Simulation summary

A surface Ga atom (bonded to 3 N, and to F of the adsorbate; 0.1 Å above the adsorbate-free surface's top heavy atom; one of 2 alike) beside reacted SF6 (split into F3S (on N), F (on N) and 2 × F (on Ga)) on clean GaN(10-10) (adsorbed at an areal density of 1.01/nm²) was studied in PBEsol ΔSCF on r²SCAN+rVV10 geometries (remark: its lab check passed, but had no case like this; its calibration, in a metal, may not carry over; other products may be lower), where its BE(Ga 2p3/2) relative to E<sub>vac</sub> of the surface prior to adsorption (single-line experimental calibration) equals 1121.88 eV.